MnFe5Co2 (I4/mmm) was studied in PBEsol, where its cell length a equals 5.606 angstrom, its unit cell dimension c equals 5.561 angstrom, its mass per unit volume equals 8.589 g cm⁻³ and its average nearest-neighbor distance equals 2.421 angstrom. Ta (Pm-3n) was studied in AM05, where its density of electronic states g(E) within roughly 0.2 eV on either side of the Fermi level equals 1.016 states/eV per atom.